RuN2 (space group Pnnm), (001) surface, 5.3 Å film; r2SCAN+SOC; surface energy: 1.6 J m-2
MgHf₂O₅ (010) (space group Cmcm), 10.3 Å thick film; HSE06@PBE; theoretical lowest direct band-gap energy E_dir: 5.133 eV
In₃GaTe₂Se₂ (space group Pm), 2D sheet, thickness 1 layer; MVS (remark: doubtful); CBM depth below vacuum: 4.1 eV
Al₄N₂PAs (11-20) (space group P3m1), 3.5 Å thick film; hybrid DFT (HSE06) (remark: doubtful: it includes the strain energy of another functional's geometry); surface energy: 0.3 J m-2